crystal	space group	functional	result
HfZrSn2O8	C2	optB86b-vdW	orientationally averaged effective hole mass (harmonic average) 2.146 m0
Li$_2$GeSTe$_2$	P3m1	HSE06	average volume per atom 21.4 A^3/atom